Calculated properties

- MgSc3Zn (Cmcm), (110) surface, 9.1 Å film: r2SCAN meta-GGA work function 3.34 eV
- orthorhombic LaYPt2(010) surface (Amm2), slab thickness = 11.5 Å: GGA-PBEsol work function 3.23 eV
- Sr2Zn6Ga3, slab cut parallel to the (10-10) plane, roughly 13 angstroms thick, using the ordered phase's crystallographic axes, outermost gallium atoms replaced by indium: DFT-LDA work function 3.27 eV
- LaRuIrP2 (P4/nmm), (100) surface, 6.3 Å film: r2SCAN meta-GGA work function 3.77 eV
- monoclinic Au3Sn4(100) surface (C2/m), slab thickness = 3.8 Å: HSEsol work function 4.63 eV
- Sr3AsBi (Pmmn), (100) surface, 4.8 Å film: DFT-LDA work function 3.09 eV
- tetragonal Ti3TaRu2(110) surface (P4/mmm), slab thickness = 6.5 Å: GGA-PBEsol work function 4.44 eV
- tetragonal MoRh2Co(100) surface (I4/mmm), slab thickness = 5.6 Å: HSE06 hybrid DFT work function 4.54 eV
- tetragonal La2ZnIn(110) surface (P4/mmm), slab thickness = 13.3 Å: HSE06 hybrid DFT work function 3.17 eV
- tetragonal YRh2As2(100) surface (P4/nmm), slab thickness = 8.3 Å: HSE06 hybrid DFT work function 4.22 eV
- ScPtAgIn, slab cut parallel to the (110) plane, around 12 angstroms thick, outermost silver swapped out for mercury: HSE06 hybrid DFT work function 4.21 eV
- tetragonal Rh2Pt3(110) surface (I4/mmm), slab thickness = 7.7 Å: r2SCAN+SOC work function 5.44 eV